Calculated properties

| crystal | space group | case | theory | remark | result |
|---|---|---|---|---|---|
| 4H-SiC | No. 186 | F_C–B_C complex, 4H phase, q = 0, C lattice site with 4 C–Si distances of 1.89 Å | r2SCAN | such values missed their lab check; the frozen core may make Si's shifts 10 to 20% too large | Si 2p binding energy shift relative to defect-free bulk in the initial-state approximation (single atom 4.2 Å from the defect centre) 0.20 eV |
| Si-I | - | Li_i–Zn_Si complex, charge state -1 | r2SCAN | such values missed their lab check; one k-point can split like atoms by about 0.3 eV; the frozen core may make Si's shifts 10 to 20% too large | Si 2p binding energy shift relative to defect-free bulk in the initial-state approximation (single atom 4.7 Å from the defect centre) -0.42 eV; initial-state chemical shift of the Si 2p binding energy with respect to the defect-free host, averaged over 2 atoms located 4.8 Å from the center of the defect -0.42 eV |
| quartz (SiO2) | No. 154 | Zr_Si–C_Si complex, charge state 0 | r2SCAN | such values missed their lab check | Si 2p binding energy shift relative to defect-free bulk in the initial-state approximation (single atom 4.1 Å from the defect centre) -0.17 eV; Si 2p binding energy shift relative to defect-free bulk in the initial-state approximation (single atom 4.7 Å from the defect centre) -0.20 eV |
| beta-Si3N4 | - | C_Si–C_N complex, q = -3, 3-fold coordinated N site, host N–Si bond lengths 1.73–1.74 Å | r2SCAN | such values missed their lab check; the frozen core may make Si's shifts 10 to 20% too large | Si 2p binding energy shift relative to defect-free bulk in the initial-state approximation (single atom 3.6 Å from the defect centre) -2.06 eV; Si 2p binding energy shift relative to defect-free bulk in the initial-state approximation (single atom 3.7 Å from the defect centre) -2.17 eV |